Simulation summary

rev-vdW-DF2 run on SnKSe2S (space group P-1) (remark: doubtful: it includes the strain energy of another functional's geometry) finished: mixing energy relative to KSnS3 and KSnSe3 in the P-1 structure = 12.27 meV atom⁻¹